Simulation summary

unsupported 12-cation-layer HfO2 (-101) slab cleaved from the monoclinic P21/c phase, bare / r2SCAN on r2SCAN+rVV10 geometries (remark: not checked against measurements) / specific surface energy (mean of both faces): 1.61 J/m^2 / ΔE vs. bulk monoclinic (P21/c): 291.1 meV per cation / absolute value of the vacuum-level discontinuity across the film: 0.00 eV